Simulation summary

Formula & Space group & Case & Functional & Result \\
\hline
tetragonal NbO$_6$Pb$_2$Ti & P4/mmm & -2.25% (001) biaxial strain, out-of-plane dimension fixed & PBE & N(E) within ~0.2 eV of E$_F$ 0.234 states/eV per atom; strain-induced change in total energy 19.21 meV atom⁻¹; avg. in-plane stress (+ = tension) -10.69 GPa \\
trigonal ordered K$_{0.5}$Li$_{0.5}$S & P3m1 & - & PBE+D3 & average electron effective mass 0.61 m_0 \\